DFT results

Within HSE06 ΔSCF on r²SCAN+rVV10 geometries, a C atom (in C4H12NOSi; bonded to 3 H and C; one of 2 alike) of the adsorbed product of the step O-SiH2(NEt2)* + N2O → O-SiH(NEt2)(OH)* + N2 (earlier: SiH2(NEt2)2 binds at O-H and loses NEt2 as HNEt2) on (101) surface of α-cristobalite SiO2 with a single-silanol density of 4.9 nm⁻² (coverage = 0.61/nm2) (remark: not checked against measurements; the product may have lower forms) is found to have a core-level C 1s binding-energy shift (relative to C bonded to 3 H and C in gaseous SiH2(NEt2)2) of 0.06 eV. Within RPBE ΔSCF on r²SCAN+rVV10 geometries, a C atom (in C4H11OSi; bonded to 3 H and Si, and to Ru of the surface) of reacted SiMe3(OEt) (split into C4H11OSi (on Ru) and CH3 (on Ru)) on bare Ru(0001) (coverage 0.99 per nm²) (remark: not checked against measurements; other products may be lower) is found to have a core-level C 1s binding-energy shift (relative to C bonded to 3 H and Si in gaseous SiMe3(OEt), after adding the adsorbate-free surface's work function) of -1.30 eV. Within r²SCAN ΔSCF on r²SCAN+rVV10 geometries, a C atom (bonded to H, O and 2 C) of intact adsorbed AlMe2(OiPr) on clean (0001) face of Al2O3 in the alpha phase (coverage = 0.73/nm2) (remark: not checked against measurements; at best metastable, as a reacted form is lower) is found to have a C 1s core-level shift (CLS) referenced to the C atom with H, O and 2 C neighbors in gas-phase Al(CH3)2(OiPr) of 0.14 eV, an initial-state part of the C 1s shift (relative to C bonded to H, O and 2 C in gaseous AlMe2(OiPr)) of 0.98 eV and a final-state (screening) part of the C 1s shift (relative to C bonded to H, O and 2 C in gaseous AlMe2(OiPr)) of -0.84 eV. Within r²SCAN ΔSCF on r²SCAN+rVV10 geometries, a C atom (in C10H24MoN3; bonded to 3 H and C; 3.7 Å above the adsorbate-free surface's top heavy atom; one of 3 alike) of the adsorbed product of the step O-H* + Mo(NtBu)2(NMe2)2 → O-Mo(NtBu)2(NMe2)* + HNMe2 on hydroxylated monoclinic HfO2(-111), with 2.3 terminal OH and 2.3 bridging OH per nm² (coverage 0.76 per nm²) (remark: not checked against measurements; the product may have lower forms) is found to have a core-level C 1s binding-energy shift (relative to C bonded to 3 H and C in gaseous Mo(NtBu)2(NMe2)2) of 0.28 eV, an initial-state part of the C 1s shift (relative to C bonded to 3 H and C in gaseous Mo(NtBu)2(NMe2)2) of 1.01 eV and a final-state (screening) part of the C 1s shift (relative to C bonded to 3 H and C in gaseous Mo(NtBu)2(NMe2)2) of -0.73 eV.